Computed values

When the YSn3–SiGe(100) interface is calculated with r²SCAN with HSE06 band edges (remark: this method failed its lab check), the n-SBH is 0.36 eV and the p-SBH is 0.68 eV.